When cadmium tetraiodomercurate in P-4m2 is calculated with r²SCAN, the theoretical band gap is 1.97 eV.